Crystal, Space group, Theory, Mean distance from the Ti site to its 6 nearest neighbours [Å]
ordered TiS₁.₂₅Te₀.₇₅, "Pm, #6", r2SCAN+D3(BJ), 2.548
Ti₂Hf₂O₇, "C2/m, #12", r2SCAN, 2.117
Ti3SSe5, Cm, r2SCAN+D3(BJ), 2.525
VTiSe3Te, Pm, r2SCAN+D3(BJ), 2.608
In₂TiSe₃, "P2₁/m, #11", rev-vdW-DF2, 2.604
PbZrTi2O7, P21/m, HSE06, 1.982
Ti₃Se₄Te₂, "C2/m, #12", r2SCAN+D3(BJ), 2.620
Ti₄S₂Te₃Se₃, "Pm, #6", r2SCAN+rVV10, 2.620